{"compound": "ruthenium monoaluminide (RuAl)", "space_group": "Pm-3m, no. 221", "system": "(5 5 -1) surface, off-axis (110), non-reconstructed, step termination of second-lowest PBEsol energy at midpoint μ, min. coordination 7 at Ru, Al deficiency of 0.5 atoms/period after accounting for bulk and terraces", "method": "LDA on rescaled PBEsol geometries", "remark": "not checked against measurements", "surface energy (chemical potentials midway between the pure elements' limits) [J/m²]": 3.0}